First-principles data

According to DFT-LDA, a (11-20)-oriented surface of MgSc2Se (R-3m) (9.0 Å film) has a D(E) averaged from about 0.2 eV below to about 0.2 eV above E_F of 0.972 states/eV per atom.

At the r²SCAN level, the (100) surface of ZrNi2Cu (I4/mmm) (5.7 Å film) shows a D(E) averaged from about 0.2 eV below to about 0.2 eV above E_F of 0.927 states/eV per atom.

At the r²SCAN level, Ba3CuIn (C2/m) shows a D(E) averaged from about 0.2 eV below to about 0.2 eV above E_F of 1.002 states/eV per atom.

According to GGA-PBEsol, a (100)-oriented surface of BaZn3Ga (I4mm) (9.0 Å film) (remark: doubtful) has a D(E) averaged from about 0.2 eV below to about 0.2 eV above E_F of 0.570 states/eV per atom.

According to DFT-LDA, a (100)-oriented film of PdAuSn6Sb2 (about 12 Å thick (on the ordered crystal's own axes)) has a D(E) averaged from about 0.2 eV below to about 0.2 eV above E_F of 0.410 states/eV per atom.

At the DFT-LDA level, a (100)-oriented surface of Ni6SnTeSe (I4mm) (3.7 Å film) shows a D(E) averaged from about 0.2 eV below to about 0.2 eV above E_F of 1.184 states/eV per atom.

At the HSE level, a (111)-oriented surface of Co3Ni (Pm-3m) (6.0 Å film) (remark: doubtful: the cells may be in different spin or electronic states, so their differences needn't come from the stated change) shows a D(E) averaged from about 0.2 eV below to about 0.2 eV above E_F of 0.209 states/eV per atom, a near-E_F spin polarization of -38.40 % and a maximum local spin moment of 2.070 Bohr magnetons.

At the r²SCAN level, the (11-20) surface of MgYPt4Al2 (R-3m) (8.6 Å film) shows a D(E) averaged from about 0.2 eV below to about 0.2 eV above E_F of 0.397 states/eV per atom.

At the r²SCAN level, a (010) film of TiNiCu2 (about 8 Å thick (on the ordered crystal's own axes), with Co for the outermost Cu) (remark: doubtful) shows a D(E) averaged from about 0.2 eV below to about 0.2 eV above E_F of 0.642 states/eV per atom, a near-E_F spin polarization of -13.26 % and a maximum local spin moment of 1.482 Bohr magnetons.

According to r²SCAN+SOC, the (11-20) surface of LaHfAu2Ga2 (P-6m2) (6.7 Å film) has a D(E) averaged from about 0.2 eV below to about 0.2 eV above E_F of 0.698 states/eV per atom.

According to HISS, a (100)-oriented surface of Ca2Pd2Cu (Immm) (8.5 Å film) has a D(E) averaged from about 0.2 eV below to about 0.2 eV above E_F of 0.243 states/eV per atom.

At the r²SCAN level, Ba2SrAu6 (P6/mmm) shows a D(E) averaged from about 0.2 eV below to about 0.2 eV above E_F of 0.300 states/eV per atom.

According to HSE, the (010) surface of Ti3In2Se6 (C2/m) (16.0 Å film) has a D(E) averaged from about 0.2 eV below to about 0.2 eV above E_F of 0.318 states/eV per atom.

According to AM05, a (10-10)-oriented surface of Sc2MnRh3 (P-3m1) (11.5 Å film) has a D(E) averaged from about 0.2 eV below to about 0.2 eV above E_F of 0.539 states/eV per atom, a near-E_F spin polarization of 7.38 % and a maximum local spin moment of 3.829 Bohr magnetons.

According to r²SCAN, the (001) surface of Zr8Au (I4/mmm) (4.2 Å film) (remark: doubtful) has a D(E) averaged from about 0.2 eV below to about 0.2 eV above E_F of 0.805 states/eV per atom.

At the r²SCAN+SOC level, a (111)-oriented surface of Rh6Al2B (Fm-3m) (18.0 Å film) shows a D(E) averaged from about 0.2 eV below to about 0.2 eV above E_F of 0.679 states/eV per atom.

At the r²SCAN level, a (001)-oriented surface of ScTaGa (P4/nmm) (14.9 Å film) (remark: doubtful) shows a D(E) averaged from about 0.2 eV below to about 0.2 eV above E_F of 0.448 states/eV per atom.

According to BEEF-vdW, a (010)-oriented surface of GeSiCSn (Pmm2) (16.9 Å film) (remark: doubtful) has a D(E) averaged from about 0.2 eV below to about 0.2 eV above E_F of 0.249 states/eV per atom.

At the r²SCAN+D3(BJ)+SOC level, a (110)-oriented surface of MgHfPtZn (F-43m) (6.8 Å film) shows a D(E) averaged from about 0.2 eV below to about 0.2 eV above E_F of 0.604 states/eV per atom.

According to DFT-LDA, a (110)-oriented surface of Sc5Al3 (P4/mmm) (6.6 Å film) has a D(E) averaged from about 0.2 eV below to about 0.2 eV above E_F of 1.332 states/eV per atom.

At the v2-sregTM level, marcasite-type PtBi2 (remark: doubtful) shows a D(E) averaged from about 0.2 eV below to about 0.2 eV above E_F of 0.388 states/eV per atom.

At the mBEEF level, a (001)-oriented surface of Pd8InGa2 (Immm) (18.2 Å film) shows a D(E) averaged from about 0.2 eV below to about 0.2 eV above E_F of 0.404 states/eV per atom.

According to r²SCAN+SOC, a (110)-oriented surface of MgPdAuZn (F-43m) (6.6 Å film) has a D(E) averaged from about 0.2 eV below to about 0.2 eV above E_F of 0.373 states/eV per atom.

At the PBEsol+SOC level, hexagonal Tb2O3 shows a D(E) averaged from about 0.2 eV below to about 0.2 eV above E_F of 2.611 states/eV per atom, a maximum local spin moment of 5.750 Bohr magnetons and a max. abs. orbital moment on a single atom of 1.615 Bohr magnetons.